NiBaSe$_2$O$_8$ (R-3, no. 148); SevenNet-0 (machine-learned potential); shear modulus (Hill average): 23.88 GPa; Young's modulus (Hill average): 61.35 GPa; elastic constant C11: 98.01 GPa; elastic constant C12: 38.78 GPa; elastic constant C13: 30.81 GPa; elastic constant C33: 53.45 GPa